Simulation summary

A C atom (bonded to H and 3 F) of intact adsorbed CHF3 on fluorinated monoclinic HfO2(001) with 7.6 × 10¹⁴ bridging F atoms/cm² (θ = 0.95 nm⁻²) was studied in r2SCAN ΔSCF on r2SCAN+rVV10 geometries (remark: not checked against measurements; one of several forms of this termination; the surface is metastable, as it has a lower form), where its initial-state part of the C 1s shift (relative to C bonded to H and 3 F in gaseous CHF3) equals 0.59 eV.